Within PBE0-D3(BJ), the gas-phase reaction [Al(NEtMe)3]2 → 2 Al(NEtMe)3 (remark: not checked against measurements) is found to have a dissociation enthalpy ΔH at 298 K of 208.8 kJ mol⁻¹ and a ΔS of reaction at T = 298 K and p = 1 bar of 257 J/(mol K).